Simulation summary

## BaBiMg2Sb (Pnma, orthorhombic)
r²SCAN results
compression modulus: 37 GPa

## MgNiO2 (I41/amd, tetragonal)
r²SCAN+U results
compression modulus: 189 GPa

## N5PSi2Zn (Cmc21, orthorhombic)
r²SCAN results
compression modulus: 157 GPa

## ScSe2Tb (Fd-3m, cubic)
r²SCAN results
compression modulus: 88 GPa